reduced-density amorphous InGaZnO$_{4}$ (ρ = 4.75 g cm⁻³), O atom (bonded to 2 In and 1 Zn; 2.53 Å from the defect) at interstitial H (charge -1; as H on metal; nearest metals In at 1.9 Å, In at 2.1 Å, In at 2.8 Å, In at 2.8 Å and Zn at 2.9 Å)
functional: r2SCAN meta-GGA
remark: such values missed their lab check; a learned potential made the glass; the structure isn't a minimum in HSE06; usually not the lowest form at this charge
C_Q(¹⁷O): 5.16 MHz
quadrupole asymmetry parameter η: 0.40